DFT results

| formula | symmetry | theory | remark | formation energy from the elements [eV per atom] |
|---|---|---|---|---|
| tetragonal CaRhAs | P4_2/mmc, No. 131 | hybrid DFT (HSE06) | doubtful: it includes the strain energy of another functional's geometry | -0.43 |